Computed values

crystal; case; method; remark; Bader atomic charge q(C) in the electronic ground state [e]; Bader charge on C in the core-hole state, including the charge of the hole [e]; adsorbate Bader electron gain in the core-hole state (overstates charge transfer)
bare Co(0001) slab; "C atom (in C5O5W; bonded to O and W, and to 2 Co of the surface) of reacted W(CO)6 (split into C5O5W (on Co) and CO (on Co)), at a coverage of 1.19/nm²"; r2SCAN on r2SCAN+rVV10 geometries; other products may be lower; 0.49; -0.19; 1.06